formula	space group	case	functional	remark	result
Al₃Ni₂	P-3m1	unsupported (10-10) film with a thickness of 0.76 nm, made, 7 atomic layers, Al-terminated on both sides, T = 300 K, transport along [1-210]	PBEsol on rescaled r²SCAN geometries	not checked against measurements	ballistic conductance per width (Fermi level shifted by -0.2 eV) 4.11 G₀/nm; ballistic conductance per width (Fermi level shifted by -0.1 eV) 4.21 G₀/nm; ballistic conductance per width (Fermi level shifted by +0.1 eV) 4.79 G₀/nm; ballistic conductance per width (Fermi level shifted by +0.2 eV) 5.36 G₀/nm
NTa	Fm-3m	unsupported (111) film with a thickness of 0.64 nm, made, 5 atomic layers, Ta-terminated on both sides, T = 300 K, transport along [10-1]	r2SCAN	not checked against measurements	ballistic conductance per width 5.92 G₀/nm; ballistic conductance per cross-sectional area 0.722 ×10¹⁵ S/m²; ratio to the bulk's ballistic conductance per area 0.438; ratio to the bulk's conductivity (at the same constant relaxation time) 0.198